DFT results

We ran r²SCAN+D4 on NiPdP₄ (P-1) and found that its net magnetization is 0.00 μB/atom.
When Ir₂Si (P-3m1) is calculated with r²SCAN+rVV10, the net magnetization is 0.00 μB/atom.